[DFT-r2SCAN] Ca2MgAu3 (P-3m1): Re ε_r at 633 nm wavelength = -12, imaginary permittivity ε″ at 633 nm = 8.7
[DFT-r2SCAN] tetragonal Ni2IrInB (P4/mmm): Re ε_r at 633 nm wavelength = -1.9, imaginary permittivity ε″ at 633 nm = 19
[DFT-r2SCAN] cubic Gd3ScO (Pm-3m): Re ε_r at 633 nm wavelength = -4.3, imaginary permittivity ε″ at 633 nm = 17
[DFT-r2SCAN] rhombohedral Ir3Zn2Ga2 (R-3m): Re ε_r at 633 nm wavelength = -8.7, imaginary permittivity ε″ at 633 nm = 19